Calculated properties

[GGA-PBE] hexagonal lanthanum sesquioxide (#164), (11-20) facet, 5.9 Å slab: electron affinity = 1.32 eV [lab value: La2O3 (P-3m1): electron affinity = 1.9 eV]
[GGA-PBE] ordered Sn0.25Si0.25Ge0.5 (#115), Ga at the Si position (Ga(Si)), 25% Ga substitution: lattice constant a = 4.177 Å, lattice constant c = 5.959 Å, mean distance from the doped site to its 4 nearest neighbours = 2.494 Å, change in volume per atom = 1.132 %